Calculated properties

According to rev-vdW-DF2 on r2SCAN+rVV10 geometries, the reaction Si-N + H2 → Si-H + H-N of one molecule with one Si-N bond in glassy Hf2Si2O5N2 (at one 1.68 Å bond picked for a low transition state, with the attacked Si bonded to 2 O and 2 N, and the leaving N to 2 Si and 1 Hf at angles of 121° and 128° to the bond) (remark: not checked against measurements; a learned potential made the glass; the search is unsure in glasses with a metal) has a ΔE(free molecule + empty glass → pre-reaction complex) of 0.35 eV.
At the DFT-r2SCAN level, the Ar_{i} defect in diamond (C) (zero net charge) shows an on-site IFC of Ar (softest axis) of 20.3 eV/Å², an intermediate principal value of the onsite force-constant tensor Φ_ii of the argon atom of 58.3 eV/Å² and an on-site force constant of Ar along the stiffest direction of 82.9 eV/Å².
At the r2SCAN+rVV10 level, a shorted capacitor of tetragonal (P4mm) PbTiO3 (001) on SrO-ended SrRuO3(001) and under Au(001) (17 cation planes thick, ending in TiO2, cubic perovskite SrRuO3 and fcc Au strained to fit the film, abrupt single-domain model, polarized away from the top interface) (remark: not checked against measurements; the top electrode is strained by up to 5.7%) shows an out-of-plane strain at the film centre with respect to bulk constrained to the same in-plane lattice of -3.1 %.
According to rev-vdW-DF2, the reaction Al(EtCp)(CH3)2* → Al(EtCp)(CH3)* + CH3* on Al/Ru-terminated RuAl(110) (remark: this method missed its lab check; the top lies below the separated reactants or products) has a transition-state energy referenced to the vapor-phase reactant of -3.16 eV.